ωB97M-V with measured sublimation enthalpies run on reaction Mo(acac)3(g) + 3/4 (CH3)3CNH2(g) → Mo(s) + 3/4 CH3C(CH2)CH3(g) + 3/4 CH3CN(g) + 21/4 C2H4(g) + 3 CO2(g), acac: acetylacetonate (remark: this method missed its lab check) finished: reaction enthalpy at 298 K = 4.64 eV
ωB97M(2) with measured sublimation enthalpies run on reaction Cu(acac)2(g) + SiH4(g) → Cu(s) + SiH3OC(CH3)(CHC(CH3)(O))(g) + CH3CHCH2(g) + 1/2 C2H4(g) + CO2(g), acac: acetylacetonate (remark: the same calculation in ωB97M-V missed its lab check) finished: reaction enthalpy at 298 K = -0.79 eV